First-principles data

Formula  Symmetry  Case  Functional  Result  experiment
Pd3Si  Pnma  -  DFT (r2SCAN)  incompressibility 175 GPa  -
La₂O₇Sn₂ pyrochlore  -  temperature: 300, grain: 20, mass of: O, mass: 4.0  Boltzmann equation in r2SCAN, with O's mass set to 4  coherence fraction κC/(κP + κC) at 300 K from r2SCAN BTE calculations with one element's mass modified 4.00 %; four-phonon contribution to the total scattering rate of heat-carrying phonons at 300 K with one element's mass modified (BTE, r2SCAN) 6.0 %; Λ50 at 300 K (phonon BTE, r2SCAN, mass of one element changed) 110.1 nm; lattice thermal conductivity along the a axis at 300 K from the Boltzmann transport equation in r2SCAN with the atomic mass of one element changed 12.03 W/(m K); b-axis lattice thermal conductivity at 300 K (BTE, r2SCAN) with the atomic mass of one element changed 12.03 W/(m K); c-axis lattice thermal conductivity at 300 K from the Boltzmann transport equation in r2SCAN with the atomic mass of one element altered 12.03 W/(m K)  -
PtGe2  Pnnm  -  Eliashberg theory (on r2SCAN's linear response, with PBEsol's spin-orbit correction)  product λ⟨ω²⟩ of EPC constant and mean square phonon frequency in r2SCAN, with any SOC correction 122 meV²; logarithmic moment ω_log of the Eliashberg spectral function at the r2SCAN level, after any spin-orbit correction 12.8 meV  -
BaN₃W  P2₁/c  -  DFT (r2SCAN)  V/N 16.8 Å3/atom  -
C₄Mn₃NaO₁₂  C2  temperature: 300  Boltzmann equation in r2SCAN+U  average phonon linewidth-to-frequency ratio at 300 K from the Boltzmann transport equation with r2SCAN+U 8.03 %  -
Be₂MgSe₃  Cmc2₁  -  r2SCAN+rVV10  shear modulus μ 35 GPa; E-modulus 91 GPa  -
InS  P6₃/mmc  gap: HSE06, wavelength: 589, thickness: 500  r2SCAN with spin-orbit coupling, by independent particles and with the shift to HSE06's gap, at long wavelengths  long-wavelength refractive index (IPA + SOC) 2.55; static birefringence Δn (IPA, with SOC) 0.128  -
BaO₄W-II  -  -  r2SCANh  static relative permittivity 15.9  BaO4W (scheelite, I41/a): static permittivity = 8.1 (ceramic, microwave frequency)